amorphous Ga-Zn oxide (Ga:Zn = 1:2), Zn atom (bonded to 4 O at 1.94 to 2.03 Å) (the lower in coupling of 2 such), defect-free, quenched sample 5; HSE06 on r2SCAN geometries (remark: such values missed their lab check; a learned potential made the glass); quadrupole coupling C_Q of ⁶⁷Zn 18.3 MHz
amorphous multicomponent oxide with In, Ga and Zn cations in a mole ratio of 2:1:3, Zn atom (bonded to 4 O at 1.95 to 2.02 Å), quenched, defect-free, sample ID 4; HSE06 on r2SCAN geometries (remark: such values missed their lab check; a learned potential made the glass); quadrupole coupling C_Q of ⁶⁷Zn 14.0 MHz
amorphous multicomponent oxide with In, Ga and Zn cations in a mole ratio of 1:3:6, Zn atom (bonded to 4 O at 1.91 to 2.00 Å), quenched, defect-free, sample ID 6; HSE06 on r2SCAN geometries (remark: such values missed their lab check; a learned potential made the glass; the sign means little, as η is near 1); quadrupole coupling C_Q of ⁶⁷Zn -12.3 MHz
amorphous In-Zn oxide (In:Zn = 1:5), Zn atom (bonded to 5 O; 3.74 Å from the defect) at interstitial H (charge -1; as H on metal; nearest metals Zn at 1.7 Å, In at 1.9 Å, Zn at 2.7 Å, Zn at 2.8 Å and Zn at 3.0 Å); HSE06 on r2SCAN geometries (remark: such values missed their lab check; a learned potential made the glass; usually not the lowest form at this charge; includes a lasting rearrangement of the glass; the sign means little, as η is near 1); quadrupole coupling C_Q of ⁶⁷Zn -11.5 MHz
amorphous InZnO_x (In/Zn = 5/1), Zn atom (bonded to 5 O; 3.00 Å from the defect) at an O vacancy (charge +2; the missing O was bonded to 2 In and 1 Zn; nearest metals Zn at 2.3 Å, In at 2.3 Å, In at 2.5 Å, Zn at 3.0 Å and Zn at 3.1 Å); r²SCAN (remark: such values missed their lab check; a learned potential made the glass); quadrupole coupling C_Q of ⁶⁷Zn -17.5 MHz; field-gradient asymmetry η 0.50
amorphous multicomponent oxide with In, Ga and Zn cations in a mole ratio of 2:3:1, Zn atom (bonded to 5 O; 2.01 Å from the defect) at an O vacancy (charge +2; the missing O was bonded to 2 In, 1 Ga and 1 Zn; nearest metals In at 2.0 Å, Zn at 2.0 Å, In at 2.4 Å, Ga at 2.6 Å and Ga at 3.6 Å); r²SCAN (remark: such values missed their lab check; a learned potential made the glass); quadrupole coupling C_Q of ⁶⁷Zn -16.6 MHz; field-gradient asymmetry η 0.72
amorphous GaZnO_x (Ga/Zn = 2/1), Zn atom (bonded to 4 O; 2.93 Å from the defect) at an O vacancy (charge +2; the missing O was bonded to 3 Ga; nearest metals Ga at 2.1 Å, Ga at 2.1 Å, Ga at 2.6 Å, Ga at 2.8 Å and Zn at 2.9 Å); r²SCAN (remark: such values missed their lab check; a learned potential made the glass); quadrupole coupling C_Q of ⁶⁷Zn 24.7 MHz; field-gradient asymmetry η 0.14
amorphous In-Zn oxide (In:Zn = 1:3), Zn atom (bonded to 4 O; 3.66 Å from the defect) (the higher in coupling of 2 such) at interstitial H (charge +1; as a hydroxyl; nearest metals Zn at 2.3 Å, Zn at 2.4 Å, Zn at 2.5 Å, Zn at 2.8 Å and In at 3.3 Å); LAK on r2SCAN geometries (remark: such values missed their lab check; a learned potential made the glass; includes a lasting rearrangement of the glass); quadrupole coupling C_Q of ⁶⁷Zn 24.6 MHz
amorphous In-Zn oxide (In:Zn = 1:2), Zn atom (bonded to 4 O at 1.91 to 2.22 Å), defect-free, quenched sample 7; r²SCAN (remark: such values missed their lab check; a learned potential made the glass); quadrupole coupling C_Q of ⁶⁷Zn 24.1 MHz; field-gradient asymmetry η 0.18
amorphous multicomponent oxide with In, Ga and Zn cations in a mole ratio of 1:1:2, Zn atom (bonded to 4 O; 3.78 Å from the defect) at an O vacancy with one H 3.1 Å away (charge -1; as H on metal; the missing O was bonded to 1 In, 1 Ga and 2 Zn; the metals nearest to the vacant site are In at 1.7 Å, In at 2.1 Å, Zn at 2.2 Å, Ga at 2.7 Å and Zn at 3.2 Å); r²SCAN (remark: such values missed their lab check; a learned potential made the glass; metals trap two of the electrons, and in HSE06 such forms are almost never as stable as charge +1; includes a lasting rearrangement of the glass); quadrupole coupling C_Q of ⁶⁷Zn -24.2 MHz; field-gradient asymmetry η 0.50
amorphous Ga-Zn oxide (Ga:Zn = 1:5), Zn atom (bonded to 4 O; 2.56 Å from the defect) at interstitial H (charge -1; as a hydroxyl; nearest metals Zn at 2.4 Å, Zn at 2.6 Å, Zn at 2.7 Å, Zn at 2.7 Å and Zn at 2.7 Å); LAK on r2SCAN geometries (remark: such values missed their lab check; a learned potential made the glass; metals trap two of the electrons, and in HSE06 such forms are almost never as stable as charge +1; includes a lasting rearrangement of the glass); quadrupole coupling C_Q of ⁶⁷Zn 22.4 MHz
amorphous multicomponent oxide with In, Ga and Zn cations in a mole ratio of 5:1:6, Zn atom (bonded to 4 O; to 5 O without the defect; 2.78 Å from the defect) at an O vacancy holding two H (charge 0; as two H on metals; the missing O was bonded to 1 In and 2 Zn; nearest metals Zn at 1.9 Å, In at 2.1 Å, Zn at 2.1 Å, Zn at 2.8 Å and Zn at 3.0 Å); r²SCAN (remark: such values missed their lab check; a learned potential made the glass; includes a lasting rearrangement of the glass); quadrupole coupling C_Q of ⁶⁷Zn -23.3 MHz; field-gradient asymmetry η 0.86